DFT results

Task: estimate the revPBE result for ScGa2AlO6 (space group R3).
Answer: effective mass of electrons 0.37 m_0

Task: estimate the DFT-PBE result for Pb2CdAs2 (space group Cmc21, no. 36) (remark: doubtful).
Answer: effective mass of electrons 0.34 m_0

Task: estimate the rSCAN result for In2TeSe (space group R3m, no. 160).
Answer: effective mass of electrons 0.10 m_0

Task: estimate the DFT-PBEsol result for CdSiCS (space group P3m1, no. 156).
Answer: effective mass of electrons 0.31 m_0